DFT results

We ran r²SCAN on Ag2 O4 Si1 Zn1 (space group #7) (remark: signs depend on the cell's orientation) and found that its e31 is -0.02 C/m2, its e32 is 0.05 C/m2, its e33 is -0.04 C/m2 and its e35 is -0.42 C/m2.